Relaxed structures from a DFT study of a Ga vacancy near the interface of SiO2 on the polar faces of GaN

They can include metastable forms and reference structures, such as a clean host or a free molecule. Learned potentials proposed many of the starting structures, and made any amorphous part.

A periodic cell (Ga78H6N75O73Si33, charge +3), relaxed in r2SCAN:
265
Lattice="11.4786 0 0 -0.4415 11.4701 0 0.483 -0.349 25.1699" pbc="T T T"
N 2.242 8.882 0.27
N 8.405 7.263 0.523
Ga 4.053 9.481 0.52
N 5.381 8.045 0.619
N 9.377 4.208 0.685
N 3.258 5.815 0.732
N 0.097 6.527 0.686
N 1.897 0.484 0.821
N 1.033 3.511 0.844
N 6.223 4.94 0.78
N 10.695 9.59 0.837
N 10.324 1.214 0.901
N 7.167 1.931 0.888
N 4.095 2.729 0.943
N 7.678 10.375 0.871
Ga 1.869 7.111 1.189
Ga 11.129 4.771 1.332
Ga 8.015 5.453 1.261
Ga 10.227 7.766 1.25
Ga 1.024 10.124 1.267
Ga 8.972 2.453 1.413
Ga 2.786 4.058 1.421
Ga 5.019 6.313 1.414
Ga 7.091 8.568 1.374
N 4.495 11.013 1.384
Ga 6.737 0.139 1.458
Ga 3.655 0.934 1.469
Ga 0.573 1.741 1.486
Ga 5.862 3.222 1.528
Ga 9.447 10.925 1.502
N 8.114 5.507 3.244
N 1.93 7.126 3.192
N 10.218 7.814 3.239
N 1.031 10.139 3.246
N 11.185 4.762 3.29
N 6.836 0.213 3.404
N 3.618 1.049 3.421
N 0.588 1.73 3.408
N 8.982 2.478 3.364
N 5.882 3.274 3.44
N 2.831 4.126 3.356
N 6.951 8.419 3.429
N 9.367 10.846 3.419
N 5.176 6.567 3.462
Ga 0.096 6.538 3.902
Ga 4.613 11.408 3.939
Ga 1.888 0.448 4.02
Ga 10.289 1.2 4.031
Ga 7.25 2.008 4.05
Ga 1.044 3.534 3.994
Ga 9.429 4.26 3.967
Ga 6.403 5.058 4.019
Ga 3.277 5.918 3.977
Ga 8.499 7.24 3.979
N 5.536 7.976 3.996
Ga 2.051 8.79 4.04
Ga 10.696 9.575 3.958
Ga 7.583 10.323 4.047
Ga 4.096 2.825 4.062
N 5.541 7.991 5.589
N 4.576 11.109 5.843
N 1.906 0.401 5.941
N 1.04 3.486 5.915
N 9.42 4.253 5.908
N 6.371 4.997 5.937
N 3.274 5.797 5.89
N 0.174 6.543 5.855
N 8.569 7.266 5.908
N 2.379 8.845 5.878
N 10.787 9.573 5.893
N 10.314 1.177 5.964
N 7.21 1.941 5.962
N 4.115 2.731 5.982
N 7.667 10.325 5.955
Ga 4.19 9.308 6.439
Ga 5.046 6.254 6.537
Ga 1.939 7.032 6.541
Ga 7.262 8.533 6.545
Ga 6.796 0.15 6.584
Ga 3.666 0.919 6.567
Ga 0.613 1.707 6.597
Ga 8.98 2.469 6.572
Ga 5.899 3.229 6.603
Ga 2.777 4.019 6.587
Ga 11.188 4.745 6.551
Ga 8.113 5.503 6.633
Ga 10.322 7.804 6.561
Ga 1.03 10.124 6.628
Ga 9.454 10.84 6.576
N 1.956 7.054 8.436
N 4.184 9.302 8.417
N 6.793 0.144 8.514
N 3.676 0.902 8.495
N 0.638 1.683 8.536
N 8.956 2.459 8.482
N 5.878 3.238 8.523
N 2.747 4.022 8.505
N 11.176 4.724 8.48
N 5.03 6.291 8.486
N 10.299 7.805 8.492
N 7.221 8.55 8.493
N 9.472 10.815 8.504
N 8.073 5.508 8.571
N 1.052 10.098 8.565
Ga 0.187 6.526 9.036
Ga 10.302 1.179 9.052
Ga 4.081 2.733 9.081
Ga 2.394 8.805 9.128
Ga 4.575 11.119 9.108
Ga 7.195 1.953 9.16
Ga 1.006 3.471 9.227
Ga 9.412 4.221 9.169
Ga 3.257 5.782 9.181
Ga 8.546 7.287 9.213
Ga 5.49 8.034 9.202
Ga 10.778 9.543 9.243
Ga 7.704 10.34 9.171
Ga 1.941 0.411 9.259
Ga 6.297 4.996 9.258
N 10.26 1.186 10.918
N 0.251 6.522 10.891
N 4.008 2.76 10.951
N 7.148 1.954 11.092
N 9.387 4.206 11.095
N 3.263 5.773 11.087
N 2.421 8.806 11.068
N 7.766 10.362 11.11
N 4.559 11.148 11.075
N 0.928 3.434 11.235
N 8.537 7.274 11.174
N 5.511 8.054 11.206
N 1.956 0.409 11.296
N 6.238 4.962 11.254
N 10.815 9.484 11.251
Ga 4.166 9.35 11.512
Ga 6.823 0.155 11.709
Ga 0.456 1.571 11.742
Ga 8.943 2.415 11.697
Ga 5.74 3.12 11.741
Ga 11.134 4.848 11.653
Ga 10.375 7.591 11.711
Ga 9.56 10.905 11.707
Ga 3.782 1.049 11.76
Ga 2.752 4.009 11.806
Ga 8.04 5.455 11.784
Ga 1.934 7.006 11.787
Ga 7.295 8.615 11.897
Ga 1.123 10.028 11.913
Ga 4.935 6.271 11.978
O 10.638 6.054 13.086
O 10.951 0.307 13.211
O 4.892 2.019 13.197
H 2.796 3.984 13.326
H 1.735 6.93 13.294
O 8.909 1.952 13.443
O 6.159 11.231 13.425
O 8.182 5.324 13.569
O 1.46 9.703 13.644
O 7.407 8.904 13.69
O 4.784 6.388 13.791
Si 9.801 0.9 14.279
Si 9.601 5.573 14.273
Si 7.046 10.318 14.414
Si 4.944 2.401 14.811
O 8.462 11.097 14.758
O 6.042 3.613 14.88
Si 2.363 9.467 14.946
O 3.523 10.617 14.932
O 10.117 4.219 14.963
O 3.132 8.047 14.964
Si 3.922 6.647 15.142
O 3.482 2.869 15.311
O 2.825 5.445 15.344
O 9.621 6.802 15.324
O 10.558 1.653 15.488
O 5.425 1.171 15.727
O 0.958 3.484 15.69
O 6.066 10.207 15.718
Si 10.87 3.182 15.95
Si 2.478 3.979 15.939
Si 4.702 11.059 15.962
O 7.374 5.774 16.064
Si 6.758 4.257 16.192
O 1.483 9.589 16.285
O 4.792 6.751 16.548
Si 8.497 6.899 16.471
O 7.864 3.217 16.739
O 8.121 8.471 16.671
O 10.424 9.837 16.824
O 5.595 4.395 17.32
O 10.321 3.319 17.488
O 2.62 4.028 17.53
Si 0.422 9.583 17.469
Si 8.958 9.609 17.475
O 4.147 10.824 17.469
O 8.054 10.935 17.697
Si 5.243 5.89 17.867
O 9.088 6.452 17.914
Si 8.797 3.151 18.073
O 0.468 8.157 18.266
O 0.795 10.797 18.502
O 6.565 6.379 18.725
O 8.56 1.767 18.878
Si 2.705 4.829 18.909
O 4.018 5.786 18.917
Si 4.798 -0.167 18.995
Si 7.938 0.285 18.987
O 9.324 9.164 19.006
O 6.348 0.266 19.114
O 8.333 4.315 19.117
O 1.402 5.766 19.149
Si 8.1 5.921 19.087
O 3.921 1.154 19.344
Si 0.93 7.261 19.531
Si 1.076 -0.135 20.02
O 2.841 3.656 20.005
O 3.957 10.027 19.97
O 2.205 8 20.209
O 1.535 1.395 20.278
Si 3.014 2.092 20.317
Si 9.352 10.071 20.343
O 7.995 10.977 20.371
O 8.55 6.572 20.504
O 10.574 11.117 20.474
O 11.186 7.116 20.617
Si 2.761 9.363 20.849
O 1.567 10.438 20.999
Si 9.74 7.344 21.277
O 9.414 8.929 21.48
O 3.758 2.151 21.774
O 5.465 0.209 21.856
O 3.166 8.984 22.409
Si 4.824 1.43 22.722
Ga 6.036 10.589 22.731
O 9.677 6.79 22.851
O 1.009 7.648 23.394
O 6.018 2.18 23.528
O 4.903 4.428 23.547
O 11.043 4.577 23.514
O 6.994 6.612 23.538
O 9.79 2.201 23.634
O 2.322 5.091 23.622
O 7.824 -0.274 23.689
O 1.215 1.256 23.743
O 8.329 4.376 23.65
O 4.329 6.903 23.691
Si 2.135 8.735 23.65
O 5.521 9.121 23.681
O 8.21 8.676 23.811
O 1.463 10.208 23.837
O 3.877 0.66 23.871
Ga 0.713 5.911 23.872
Si 8.535 7.096 23.934
O 9.935 10.654 23.896
Si 9.781 3.752 24.031
Ga 6.583 3.945 23.951
Si 5.763 7.545 24.02
Ga 10.936 0.909 24.088
Si 3.794 5.405 24.085
Si 2.351 0.244 24.22
Si 8.468 10.176 24.284
H 7.599 1.546 25.033
H 1.537 3.101 24.99
H 11.118 9.373 24.992
H 4.672 2.359 25.096

A periodic cell (Ga78H6N75O73Si33, charge +2, net moment 1 μB), relaxed in r2SCAN:
265
Lattice="11.4786 0 0 -0.4415 11.4701 0 0.483 -0.349 25.1699" pbc="T T T"
N 2.288 8.89 0.299
N 8.476 7.281 0.475
Ga 4.105 9.482 0.589
N 9.391 4.241 0.693
N 0.132 6.537 0.697
N 5.448 8.071 0.66
N 1.929 0.495 0.838
N 1.051 3.528 0.85
N 6.229 4.989 0.815
N 3.289 5.829 0.761
N 10.735 9.617 0.835
N 7.732 10.484 0.77
N 10.356 1.256 0.885
N 7.181 1.977 0.887
N 4.121 2.742 0.961
Ga 1.893 7.11 1.226
Ga 11.143 4.787 1.349
Ga 8.029 5.505 1.264
Ga 10.267 7.788 1.26
Ga 1.065 10.128 1.295
Ga 8.993 2.481 1.415
Ga 2.803 4.063 1.432
Ga 7.236 8.654 1.354
N 4.534 11.029 1.439
Ga 6.788 0.171 1.458
Ga 3.683 0.949 1.498
Ga 0.6 1.756 1.495
Ga 5.03 6.37 1.491
Ga 9.481 10.961 1.487
Ga 5.882 3.262 1.555
N 1.929 7.081 3.224
N 10.317 7.807 3.239
N 7.369 8.647 3.201
N 11.178 4.756 3.306
N 8.087 5.554 3.252
N 1.118 10.107 3.266
N 6.884 0.243 3.4
N 3.646 1.033 3.446
N 0.617 1.72 3.414
N 8.992 2.506 3.368
N 2.798 4.057 3.367
N 9.483 10.92 3.402
N 5.881 3.303 3.467
N 5.011 6.516 3.589
Ga 0.111 6.534 3.914
Ga 8.51 7.341 3.898
Ga 10.742 9.577 3.937
Ga 4.657 11.361 3.896
Ga 1.912 0.427 4.025
Ga 10.314 1.227 4.028
Ga 7.256 2.024 4.048
Ga 1.023 3.51 4.005
Ga 9.403 4.297 3.965
Ga 3.191 5.816 4.016
Ga 7.684 10.326 3.963
Ga 4.102 2.803 4.077
Ga 6.381 5.101 4.057
Ga 2.158 8.745 4.057
N 4.932 7.821 4.268
N 5.305 7.884 5.656
N 4.553 11.061 5.829
N 0.995 3.457 5.93
N 9.38 4.248 5.913
N 3.194 5.733 5.935
N 0.131 6.521 5.878
N 8.515 7.261 5.871
N 2.323 8.816 5.925
N 10.753 9.561 5.887
N 7.635 10.306 5.913
N 1.884 0.378 5.951
N 10.284 1.167 5.97
N 7.183 1.926 5.965
N 4.088 2.705 6.002
N 6.327 4.982 5.976
Ga 6.771 0.119 6.549
Ga 10.268 7.793 6.538
Ga 7.199 8.517 6.475
Ga 4.114 9.291 6.502
Ga 3.652 0.883 6.555
Ga 0.582 1.676 6.598
Ga 8.951 2.459 6.566
Ga 5.875 3.204 6.61
Ga 2.726 3.968 6.612
Ga 11.149 4.726 6.553
Ga 8.076 5.508 6.62
Ga 4.958 6.174 6.61
Ga 1.888 7.006 6.566
Ga 0.988 10.097 6.625
Ga 9.414 10.819 6.551
N 6.754 0.12 8.498
N 3.644 0.875 8.496
N 0.6 1.655 8.542
N 8.92 2.44 8.482
N 5.842 3.211 8.536
N 2.705 3.988 8.532
N 11.137 4.7 8.488
N 4.976 6.249 8.542
N 1.917 7.027 8.464
N 10.253 7.786 8.485
N 7.162 8.524 8.456
N 4.133 9.286 8.468
N 9.428 10.792 8.491
N 8.032 5.491 8.57
N 1.01 10.076 8.572
Ga 10.261 1.153 9.039
Ga 0.139 6.506 9.03
Ga 7.163 1.924 9.149
Ga 4.045 2.703 9.086
Ga 2.342 8.781 9.145
Ga 7.658 10.31 9.142
Ga 4.543 11.102 9.116
Ga 0.962 3.442 9.231
Ga 9.37 4.204 9.16
Ga 3.201 5.748 9.214
Ga 8.496 7.272 9.192
Ga 5.449 8.008 9.203
Ga 10.734 9.524 9.229
Ga 1.906 0.386 9.252
Ga 6.265 4.966 9.269
N 10.221 1.161 10.909
N 0.212 6.502 10.887
N 3.974 2.735 10.961
N 7.116 1.928 11.088
N 9.347 4.185 11.091
N 3.216 5.744 11.122
N 2.377 8.781 11.085
N 7.725 10.335 11.091
N 4.526 11.125 11.09
N 0.886 3.408 11.242
N 8.495 7.254 11.165
N 5.474 8.029 11.214
N 1.921 0.387 11.295
N 6.205 4.935 11.266
N 10.777 9.464 11.25
Ga 4.126 9.323 11.507
Ga 11.095 4.825 11.64
Ga 6.792 0.13 11.699
Ga 0.418 1.545 11.738
Ga 8.909 2.393 11.687
Ga 5.71 3.093 11.739
Ga 10.333 7.573 11.692
Ga 9.52 10.882 11.688
Ga 3.745 1.023 11.759
Ga 2.71 3.975 11.819
Ga 8.006 5.434 11.783
Ga 1.886 6.984 11.802
Ga 7.259 8.596 11.89
Ga 1.085 10.011 11.913
Ga 4.902 6.245 11.98
O 10.609 6.034 13.074
O 10.935 0.295 13.199
O 4.873 2.009 13.206
H 2.737 3.929 13.341
H 1.673 6.921 13.309
O 8.904 1.951 13.443
O 6.168 11.25 13.431
O 8.159 5.304 13.571
O 1.448 9.72 13.649
O 7.387 8.903 13.683
O 4.776 6.363 13.798
Si 9.794 0.894 14.27
Si 9.582 5.559 14.262
Si 7.041 10.318 14.41
Si 4.939 2.399 14.811
O 8.464 11.087 14.758
O 6.035 3.614 14.873
O 3.135 8.05 14.938
Si 2.366 9.471 14.935
O 3.528 10.62 14.924
O 10.11 4.215 14.963
Si 3.912 6.645 15.139
O 3.482 2.871 15.323
O 9.61 6.799 15.302
O 2.809 5.449 15.354
O 10.556 1.648 15.478
O 5.423 1.175 15.734
O 0.954 3.48 15.695
O 6.064 10.21 15.718
Si 10.866 3.176 15.943
Si 2.474 3.979 15.944
O 7.357 5.795 16.05
Si 4.701 11.061 15.961
Si 6.752 4.272 16.175
O 1.508 9.587 16.286
O 4.777 6.761 16.548
Si 8.492 6.911 16.451
O 8.136 8.489 16.646
O 7.867 3.24 16.721
O 10.451 9.844 16.807
O 5.595 4.405 17.309
Si 8.979 9.625 17.45
O 10.319 3.317 17.482
O 2.621 4.023 17.534
Si 0.445 9.589 17.466
O 4.139 10.825 17.466
O 8.078 10.954 17.666
Si 5.242 5.898 17.861
O 9.085 6.458 17.889
Si 8.792 3.165 18.059
O 0.492 8.164 18.262
O 0.823 10.804 18.494
O 6.567 6.393 18.709
O 8.547 1.781 18.857
Si 2.714 4.826 18.913
O 4.027 5.783 18.918
Si 4.807 -0.169 18.993
Si 7.951 0.288 18.962
O 9.342 9.176 18.977
O 6.361 0.252 19.087
O 8.332 4.329 19.102
O 1.415 5.768 19.142
Si 8.103 5.936 19.07
O 3.945 1.16 19.349
Si 0.951 7.266 19.528
Si 1.1 -0.137 20.018
O 2.854 3.655 20.008
O 3.968 10.027 19.967
O 2.23 7.995 20.209
O 1.564 1.391 20.284
Si 3.04 2.093 20.33
Si 9.373 10.083 20.317
O 8.018 10.987 20.334
O 10.592 11.131 20.444
O 8.561 6.593 20.475
O 11.2 7.118 20.596
Si 2.781 9.357 20.859
O 1.577 10.423 20.994
Si 9.755 7.353 21.257
O 9.442 8.941 21.446
O 3.783 2.16 21.782
O 5.473 0.214 21.863
O 3.205 8.982 22.41
Si 4.854 1.444 22.735
Ga 6.045 10.592 22.742
O 9.695 6.796 22.813
O 1.057 7.664 23.408
O 7.911 -0.237 23.538
O 6.046 2.204 23.527
O 11.061 4.618 23.519
O 7.034 6.66 23.546
O 9.839 2.243 23.622
O 4.926 4.45 23.557
O 2.361 5.115 23.636
O 1.274 1.276 23.745
O 8.341 4.386 23.659
O 4.371 6.926 23.729
Si 2.191 8.742 23.677
O 5.559 9.149 23.732
O 8.29 8.72 23.774
O 1.53 10.221 23.843
O 10.014 10.704 23.825
O 3.921 0.679 23.893
Ga 0.751 5.929 23.901
Si 8.584 7.138 23.922
Si 9.803 3.787 24.043
Ga 6.6 3.974 23.983
Ga 10.986 0.955 24.084
Si 3.828 5.429 24.12
Si 5.805 7.568 24.072
Si 2.395 0.257 24.242
Si 8.538 10.24 24.207
H 7.61 1.599 25.032
H 1.552 3.118 24.996
H 11.172 9.394 24.988
H 4.7 2.364 25.116

A periodic cell (Ga78H6N75O73Si33, charge +2, net moment 1 μB), relaxed in r2SCAN:
265
Lattice="11.4786 0 0 -0.4415 11.4701 0 0.483 -0.349 25.1699" pbc="T T T"
N 5.464 8.138 0.307
N 2.255 8.872 0.28
N 8.477 7.2 0.474
N 3.287 5.841 0.607
Ga 4.068 9.405 0.591
N 9.411 4.181 0.655
N 6.28 4.91 0.663
N 0.134 6.51 0.668
N 1.935 0.488 0.822
N 1.069 3.517 0.822
N 10.717 9.586 0.832
N 7.72 10.429 0.794
N 10.37 1.21 0.888
N 7.19 1.921 0.861
N 4.12 2.728 0.905
Ga 5.084 6.332 1.146
Ga 8.049 5.428 1.232
Ga 1.899 7.1 1.171
Ga 10.263 7.753 1.235
Ga 7.177 8.593 1.157
N 4.521 11.026 1.201
Ga 11.151 4.761 1.316
Ga 1.041 10.132 1.279
Ga 6.739 0.126 1.413
Ga 3.702 0.925 1.446
Ga 8.995 2.434 1.389
Ga 2.833 4.084 1.361
Ga 0.614 1.749 1.482
Ga 5.887 3.228 1.48
Ga 9.465 10.926 1.484
N 8.13 5.501 3.211
N 5.233 6.595 3.15
N 1.954 7.148 3.174
N 10.227 7.818 3.224
N 6.962 8.389 3.152
N 8.989 2.476 3.344
N 2.855 4.155 3.307
N 11.195 4.771 3.276
N 1.041 10.147 3.255
N 6.808 0.202 3.377
N 3.65 1.036 3.406
N 0.605 1.743 3.404
N 5.895 3.297 3.399
N 5.557 8.003 3.375
N 9.358 10.847 3.402
Ga 3.343 5.963 3.918
Ga 0.107 6.55 3.892
Ga 8.472 7.258 3.928
Ga 1.905 0.459 4.019
Ga 10.294 1.202 4.019
Ga 7.249 2.017 4.024
Ga 4.109 2.848 4.028
Ga 1.068 3.559 3.974
Ga 9.433 4.265 3.952
Ga 6.393 5.109 3.962
Ga 10.692 9.581 3.951
Ga 7.557 10.294 4.007
Ga 5.071 -0.023 4.052
Ga 2.072 8.802 4.063
N 3.28 5.838 5.848
N 0.161 6.574 5.848
N 1.899 0.431 5.944
N 7.192 1.97 5.944
N 1.036 3.519 5.901
N 9.401 4.285 5.896
N 6.327 5.059 5.896
N 8.521 7.321 5.875
N 2.359 8.886 5.907
N 10.766 9.601 5.889
N 7.644 10.342 5.93
N 4.553 11.154 5.923
N 10.301 1.202 5.954
N 4.103 2.765 5.957
N 5.457 8.091 6.05
Ga 11.174 4.777 6.532
Ga 1.94 7.062 6.532
Ga 10.281 7.828 6.54
Ga 6.791 0.172 6.596
Ga 3.65 0.965 6.587
Ga 0.601 1.737 6.58
Ga 8.963 2.498 6.555
Ga 5.886 3.285 6.576
Ga 2.781 4.072 6.558
Ga 8.075 5.553 6.598
Ga 5.03 6.358 6.598
Ga 7.174 8.564 6.61
Ga 4.179 9.329 6.575
Ga 1.011 10.147 6.627
Ga 9.421 10.858 6.558
N 1.942 7.079 8.442
N 6.778 0.171 8.533
N 3.654 0.949 8.517
N 0.617 1.711 8.528
N 8.938 2.484 8.473
N 5.865 3.267 8.512
N 2.733 4.059 8.489
N 11.156 4.754 8.468
N 10.278 7.826 8.486
N 9.444 10.848 8.498
N 8.049 5.539 8.557
N 5.002 6.287 8.569
N 7.233 8.591 8.583
N 4.125 9.368 8.562
N 1.022 10.129 8.572
Ga 10.281 1.205 9.042
Ga 0.17 6.555 9.028
Ga 4.065 2.778 9.079
Ga 9.388 4.251 9.148
Ga 4.553 11.169 9.149
Ga 7.177 1.98 9.156
Ga 0.993 3.505 9.195
Ga 3.236 5.808 9.21
Ga 8.529 7.311 9.231
Ga 5.471 8.061 9.207
Ga 2.351 8.833 9.167
Ga 10.748 9.571 9.228
Ga 7.688 10.37 9.204
Ga 1.919 0.436 9.25
Ga 6.278 5.02 9.275
N 10.245 1.206 10.92
N 0.222 6.544 10.895
N 3.991 2.793 10.956
N 7.129 1.978 11.1
N 9.364 4.221 11.081
N 3.228 5.794 11.124
N 2.379 8.822 11.109
N 7.744 10.396 11.147
N 4.539 11.184 11.116
N 0.913 3.463 11.207
N 8.52 7.285 11.21
N 5.486 8.074 11.247
N 10.79 9.506 11.245
N 1.934 0.429 11.307
N 6.22 4.984 11.285
Ga 4.137 9.372 11.498
Ga 11.11 4.861 11.638
Ga 6.799 0.183 11.738
Ga 0.451 1.611 11.69
Ga 8.926 2.434 11.701
Ga 5.724 3.145 11.743
Ga 10.354 7.62 11.699
Ga 9.538 10.923 11.716
Ga 3.758 1.079 11.762
Ga 2.726 4.031 11.815
Ga 8.025 5.464 11.801
Ga 1.899 7.024 11.818
Ga 7.269 8.638 11.91
Ga 1.088 10.047 11.931
Ga 4.909 6.298 12
O 10.645 5.999 13.116
O 10.895 0.265 13.231
O 4.863 2.031 13.205
H 2.726 3.959 13.337
H 1.687 6.929 13.323
O 8.903 1.964 13.453
O 6.146 11.277 13.464
O 8.183 5.269 13.583
O 7.385 8.932 13.709
O 1.404 9.679 13.666
O 4.726 6.387 13.828
Si 9.772 0.892 14.29
Si 9.596 5.539 14.29
Si 7.017 10.339 14.437
Si 4.91 2.384 14.817
O 8.417 11.122 14.828
O 6.025 3.577 14.916
O 3.494 10.582 14.92
Si 2.314 9.451 14.96
O 10.079 4.217 15.069
O 3.065 8.023 15.054
Si 3.877 6.627 15.187
O 3.447 2.853 15.314
O 9.58 6.793 15.321
O 2.783 5.422 15.402
O 10.545 1.634 15.5
O 5.369 1.151 15.741
O 6.032 10.201 15.741
O 0.927 3.465 15.776
Si 10.841 3.147 16.006
Si 2.457 3.948 15.983
Si 4.656 11.037 15.96
O 7.362 5.71 16.09
Si 6.741 4.199 16.231
O 1.434 9.639 16.296
Si 8.474 6.848 16.483
O 4.761 6.706 16.593
O 8.071 8.416 16.712
O 7.827 3.138 16.799
O 10.371 9.789 16.867
O 5.584 4.348 17.361
Si 0.389 9.587 17.488
Si 8.909 9.55 17.508
O 4.082 10.8 17.463
O 10.285 3.221 17.554
O 2.655 3.958 17.571
O 8.014 10.88 17.777
Si 5.227 5.841 17.905
O 9.081 6.391 17.919
Si 8.76 3.08 18.131
O 0.491 8.167 18.286
O 0.713 10.82 18.515
O 6.562 6.338 18.744
Si 2.699 4.771 18.946
Si 4.699 -0.175 18.986
Si 7.849 0.232 19.027
O 8.501 1.7 18.972
O 4.024 5.713 18.977
O 9.25 9.107 19.046
O 6.271 0.208 19.117
O 1.404 5.738 19.107
Si 8.095 5.875 19.102
O 8.312 4.264 19.155
O 3.854 1.167 19.3
Si 0.959 7.231 19.523
O 3.837 10.054 19.977
Si 0.993 -0.176 20.054
O 2.763 3.611 20.064
O 2.242 7.926 20.228
O 1.522 1.316 20.378
Si 2.993 2.048 20.371
Si 9.303 10.002 20.382
O 10.446 11.134 20.444
O 8.569 6.535 20.503
O 7.832 10.831 20.478
O 11.205 7.081 20.588
Si 2.701 9.324 20.88
O 1.4 10.286 20.993
Si 9.774 7.283 21.274
O 9.435 8.871 21.505
O 5.601 0.2 21.786
O 3.815 2.069 21.771
Ga 6.447 10.524 22.138
O 3.14 9.008 22.431
Si 4.921 1.333 22.698
O 5.937 8.866 22.696
O 9.768 6.716 22.822
O 0.996 7.662 23.413
O 6.049 2.174 23.511
O 4.965 4.471 23.453
O 11.122 4.527 23.51
O 2.371 5.155 23.479
O 7.106 6.528 23.457
O 4.397 6.952 23.544
O 7.412 11.098 23.542
O 9.859 2.164 23.596
O 8.401 4.318 23.561
O 1.285 1.263 23.735
Si 5.88 7.6 23.652
Si 2.127 8.742 23.678
O 3.938 0.583 23.832
O 9.997 10.653 23.832
Ga 6.636 3.938 23.874
Ga 0.752 5.901 23.853
Si 8.615 7.021 23.901
O 8.373 8.617 23.861
O 1.457 10.212 23.866
Si 9.837 3.714 23.999
Si 3.845 5.46 23.953
Ga 11.007 0.89 24.084
Si 2.41 0.238 24.22
Si 8.52 10.174 24.209
H 7.613 1.535 25.005
H 1.552 3.087 24.969
H 11.144 9.373 24.986
H 4.709 2.341 25.058
